Within r2SCAN+rVV10, LaCp3 adsorbed on α-cristobalite SiO2(101) with 4.9 single silanols per nm² (coverage 0.61 per nm², intact) (remark: this method missed its lab check) is found to have an energy of adsorption, negative when adsorption is favorable of -1.59 eV. Within RPBE-D3//r2SCAN+rVV10, BCl3 adsorbed on bare monoclinic HfO2(-111) (coverage 0.76 per nm², intact) (remark: not checked against measurements) is found to have an energy of adsorption, negative when adsorption is favorable of -2.29 eV. O2 on rutile TiO2(110) with a fluorinated surface of 5.2 terminal and 5.2 bridging F per nm² (undissociated, 0.87 molecules/nm²) was studied in r2SCAN+rVV10 (remark: not checked against measurements; depends on the slab's thickness; the surface is metastable, as it has a lower form), where its energy of adsorption, negative when adsorption is favorable equals -0.13 eV. Within rev-vdW-DF2, MoH2Cp2 adsorbed on Mo(110) (remark: this method missed its lab check; some starts fell apart, so it may be short-lived) is found to have an Ead (negative = bound) of -2.98 eV and an energy of formation from Mo(s), CH4(g) and H2(g) of 8.81 eV. Within r2SCAN+rVV10, BuOH adsorbed on amorphous Si3N4 with 4.3 NH2 and 4.3 NH per nm² (undissociated, 0.86 molecules/nm²) (remark: not checked against measurements; one small patch, and a learned potential made the glass; the surface is metastable, as it has a lower form) is found to have an energy of adsorption, negative when adsorption is favorable of -1.01 eV. Within r2SCAN+rVV10, HexSH adsorbed on Si0.5Ge0.5(100)-(2×1), with one H on each dimer atom (undissociated, 0.82 molecules/nm²) (remark: not checked against measurements; one random arrangement of the alloy) is found to have an energy of adsorption, negative when adsorption is favorable of -0.51 eV. SiMe4 adsorbed on bare monoclinic ZrO2(-111) (undissociated, 0.75 molecules/nm²) was studied in RPBE-D3//r2SCAN+rVV10 (remark: not checked against measurements), where its energy of adsorption, negative when adsorption is favorable equals -0.58 eV. Within ωB97M-V//r2SCAN+rVV10, AlMe2Cl adsorbed on GaN(0001), with three Cl for every four top Ga atoms (undissociated, 0.95 molecules/nm²) (remark: not checked against measurements; the slab has an unscreened polarization field; counts from the monomer, though the vapour can be largely dimers; at best metastable, as a reacted form is lower in r2SCAN+rVV10; a bond of the surface opens) is found to have an energy of adsorption, negative when adsorption is favorable of -0.81 eV. Within r2SCAN+rVV10, SiHCl3 adsorbed on germanium (100)-(2×1) terminated with one H per dimer atom (undissociated, 0.78 molecules/nm²) (remark: not checked against measurements) is found to have an energy of adsorption, negative when adsorption is favorable of -0.32 eV. HCl on substrate-free monolayer h-BN (undissociated, 0.74 molecules/nm²) was studied in ωB97M-V//r2SCAN+rVV10 (remark: not checked against measurements), where its energy of adsorption, negative when adsorption is favorable equals -0.17 eV. Within r2SCAN+rVV10//rev-vdW-DF2, Al(CH3)2Cl/Al3Ta(110) (Al-terminated) (remark: the same calculation in rev-vdW-DF2 missed its lab check) is found to have an Ead (negative = bound) of -1.69 eV and a reaction energy to form it from solid aluminum and gaseous CH4, HCl and H2 of -1.47 eV. Within RPA@PBEsol//r2SCAN+rVV10, SiH4 adsorbate on a substrate-free WSe2 monolayer (undissociated, 0.66 molecules/nm²) (remark: not checked against measurements) is found to have an energy of adsorption, negative when adsorption is favorable of -0.14 eV.